RPBE predicts that Mo-site Mg at the commensurate tetragonal MoSi₂(110)/TiN(111) heterointerface, Ti-terminated on the TiN side (one solute atom per 0.71 nm², with TiN strained 0.9% and 0.6% to fit a 4:9 surface-cell match at 0.1° rotation) (remark: not checked against measurements; an idealized interface, with no sites tried inside the TiN) has a minimum segregation energy over all sites, relative to a substitutional site in bulk MoSi₂ (negative if bound) of -1.25 eV.